Computed values

velikite (Cu$_{2}$HgSnS$_{4}$) was studied in DFT-r2SCAN, where its average Cu Bader charge equals 0.55 e, its average Hg Bader charge equals 0.56 e, its average Sn Bader charge equals 1.51 e and its average S Bader charge equals -0.79 e. C$_{6}$H$_{8}$Cl$_{2}$CuN$_{4}$ in P$\bar{1}$ was studied in r²SCAN+rVV10, where its K$_{0}$ equals 18 GPa. Cs$_{2}$U$_{2}$W$_{2}$O$_{13}$ in P$\bar{1}$ was studied in DFT-r2SCAN, where its n-type DOS effective mass equals 4.1 m₀, its effective DOS N$_{c}$ (T = 300 K) equals 2.1e+20 per cm³, its spacing of the two lowest CBs equals 0.06 eV, its m$_{h}$ equals 7.3 m₀, its hole density-of-states effective mass equals 12 m₀ and its N$_{V}$ (300 K) equals 9.9e+20 per cm³. YCoSiN in P4/nmm was studied in DFT-r2SCAN, where its real part of the relative permittivity at 633 nm equals 6.3 and its absorptive part ε$_{2}$ of the complex permittivity for 633 nm light equals 6.7. CaOsSi in P4/nmm was studied in DFT-r2SCAN, where its average QTAIM atomic volume of Ca equals 15.2 Å^3, its average QTAIM atomic volume of Os equals 23.1 Å^3 and its average QTAIM atomic volume of Si equals 22.4 Å^3. Within DFT-HSE06, CaMn$_{3}$O$_{5}$ in P2$_{1}$/m is found to have a calculated electronic band gap of 0.63 eV. Within r²SCAN+rVV10 shifted to the HSE06 gap, K4Sm3TbTe8 in R-3m (remark: 4f levels left out) is found to have a calculated absorption onset energy minus bandgap of 0.84 eV, a lowest photon energy with direct absorption coefficient α$_{dir}$ ≥ 10 μm⁻¹ of 2.81 eV, a 589 nm absorption coefficient due to k-conserving transitions of 0.017 per μm and a theoretical maximum power conversion efficiency of a 0.5 μm thick solar cell from direct absorption of 6.3 %. Ta$_{2}$Co$_{3}$Ru$_{3}$ in Pmmm was studied in DFT-r2SCAN, where its magnitude of the Co spin magnetic moment with spin-orbit coupling equals 1.42 Bohr magnetons. Within r²SCAN+rVV10, Au3Sn2Sb2 in C2/m is found to have a second-order elastic constant C$_{46}$ of 9.7 GPa. NbRu$_{3}$Al$_{2}$ in P4/mmm was studied in DFT-r2SCAN, where its avg. Im ε$_{inter}$ for λ from 800 to 2500 nm equals 9.8. Within DFT-r2SCAN, Ti$_{3}$AsN$_{2}$ in P6$_{3}$/mmc is found to have an imaginary dielectric function ε$_{2}$ (interband only) at 3 eV of 6.6 and an imaginary dielectric function ε$_{2}$ (interband only) at 5 eV of 7.2. CsCu(BF$_{4}$)$_{2}$ in R$\bar{3}$ was studied in DFT-HSE06, where its calculated minimum direct band gap equals 4.30 eV and its calculated E$_{g}$^SOC equals 4.26 eV. Within DFT-r2SCAN, CrCoRu in P2$_{1}$/m is found to have a Co–Co nearest-neighbor distance of 2.52 Å and a Cr–Ru nearest-neighbor distance of 2.54 Å. Within r²SCAN+rVV10, Y$_{2}$In$_{3}$PuTe$_{6}$ in C2/m is found to have an Y 4d electron count per atom (filled states) of 1.9, an In 5s electron count per atom (filled states) of 1.9, a normalized first moment of the occupied In 5s projected density of states about the VBM of -3.71 eV, an In 5p electron count per atom (filled states) of 1.1, a Pu 6d electron count per atom (filled states) of 2.1 and a Pu 5f electron count per atom (filled states) of 5.4. Within DFT-r2SCAN, AlTa2O6 in P42/mnm is found to have a second-order elastic constant C$_{11}$ of 356 GPa, a second-order elastic constant C$_{12}$ of 222 GPa, a second-order elastic constant C$_{13}$ of 177 GPa, a second-order elastic constant C$_{33}$ of 467 GPa, a second-order elastic constant C$_{44}$ of 134 GPa and a second-order elastic constant C$_{66}$ of 237 GPa. Within DFT-HSE06, BaYAlS$_{4}$ in P2$_{1}$/m is found to have a calculated electronic band gap of 2.73 eV. LiBaAgAs$_{2}$ in I$\bar{4}$m2 was studied in DFT-r2SCAN, where its Ba 5d contribution to N(E$_{F}$) in states per eV per Ba atom equals 0.11, its Ag 4d contribution to N(E$_{F}$) in states per eV per Ag atom equals 0.029, its As 4s contribution to N(E$_{F}$) in states per eV per As atom equals 0.018 and its As 4p contribution to N(E$_{F}$) in states per eV per As atom equals 0.15. Within r²SCAN+rVV10, AgNI in P2$_{1}$/c is found to have an electric field gradient (EFG) V$_{zz}$ at iodine nuclei of 16.7 ×10²¹ V/m², an iodine electric field gradient (EFG) asymmetry parameter of 0.93, a magnitude of the I quadrupole coupling constant of 278 MHz and a highest pure quadrupole resonance frequency of iodine of 74.4 MHz. Ba$_{3}$Ti$_{4}$Ta$_{4}$O$_{21}$ in C2/c was studied in DFT-r2SCAN, where its first-order pressure coefficient of the electronic gap equals 17.1 meV/GPa, its calculated hydrostatic deformation potential of the gap (dE_g/dlnV) equals -2.59 eV, its calculated logarithmic volume derivative of the minimum direct bandgap equals -2.59 eV and its bulk modulus B equals 152 GPa. Within r²SCAN+rVV10, NiGeSe$_{3}$ in C2/m is found to have a normalized first moment of the occupied Se 4p projected density of states about the VBM of -3.25 eV. Within DFT-r2SCAN, Pt4Cu3Ga in I4/mmm is found to have an unscreened Drude plasma frequency ħω_p of 5.53 eV, an unscreened plasma energy (minimum over polarisation directions) of 5.40 eV, a negative of the ratio of the real to the imaginary part of the permittivity at 633 nm of 0.17, a solar absorptance of an opaque sample of 35 %, a VLT (10 nm film) of 25 % and a width of the hyperbolic frequency range of 0.00 eV. EuAmO4 in R-3m was studied in DFT-r2SCAN, where its Am–O nearest-neighbor distance equals 2.15 Å and its Eu–O nearest-neighbor distance equals 2.39 Å. RbAg$_{2}$PSe$_{4}$ in I$\bar{4}$2m was studied in r²SCAN+rVV10, where its electron eff. mass (ab plane) equals 0.17 m₀ and its conduction-band effective mass along c equals 0.25 m₀. Within DFT-r2SCAN, ScPdGa in P6$_{3}$/mmc is found to have a CIELAB lightness L* of 75, a CIE 1976 a* coordinate of 4, a yellowness (b*) of 5 and a C* of 6.